DFT results

SiO₂, lattice O atom given an initial recoil energy, α-quartz form, 0 K, 180-atom system, one knock-on event transferring 17.2 eV in the [1 -0.75 -0.25 0.2] direction to an atom with 2 bonded Si neighbours, aimed 66° away from one, initial line of flight missing the O site 3.0 Å ahead by 1.4 Å | r2SCAN molecular dynamics | final number of oxygen vacancies (V_O): 1 | final number of silicon vacancies (V_Si): 0.00 | number of displaced atoms remaining (interstitial, off-site or antisite): 2 | number of same-species replacements: 0.00 | final PKA displacement: 3.4 Å
pseudomorphic Ta on Au(110) | rev-vdW-DF2 (remark: the same calculation in r2SCAN+rVV10 missed its lab check on wetting) | incremental formation energy per atom of layer 1 vs. unstrained bulk metal (negative values indicate wetting): 1.35 eV | formation energy per atom of monolayer 2 relative to the unstrained bulk metal: 0.05 eV | formation energy per atom of monolayer 3 relative to the unstrained bulk metal: 0.04 eV | energy per unit area to cover the bare substrate with one monolayer taken from the bulk metal: 1.79 J/m2 | per-atom atomization energy of the first adsorbed monolayer, to free atoms and the bare substrate: 6.91 eV | E_buried − E_overlayer per film atom, for the first monolayer under the top substrate layer: -1.22 eV
a-InGaZnO (In:Ga:Zn = 5:1:3), O atom (bonded to 3 In and 1 Zn; 2.98 Å from the defect) at interstitial H (charge +1; as a hydroxyl; nearest metals In at 2.5 Å, In at 2.6 Å, In at 2.7 Å, In at 2.7 Å and In at 3.0 Å) | LAK on r2SCAN geometries (remark: such values missed their lab check; a learned potential made the glass) | ¹⁷O quadrupole coupling C_Q (eQV_zz/h): -2.12 MHz
clean Si0.75Ge0.25(001)-2×1, strained to the lattice of Si (−1.0%), reaction PH3(g) → PH2* + H* (dissociative adsorption) at the two atoms of one dimer (bare Si and bare Si), 2.36 nm² cell | HSE06-D3(BJ)//r2SCAN+rVV10 (remark: not checked against measurements; one random arrangement of the alloy) | adsorption energy prior to reaction, negative for binding: -1.53 eV | reaction energy from separated reactants to product: -2.35 eV